| Crystal | System | Functional | Remark | Em∥, migration barrier in the [001] direction [eV] | Hopping barrier across [001] [eV] |
|---|---|---|---|---|---|
| rhodium vacancy on the (210) face of fcc rhodium | ideal cut | RPBE | the same calculation in r2SCAN missed its lab check on pure metals' adatoms; this ideal face wouldn't be stable in equilibrium | 1.01 | 1.01 |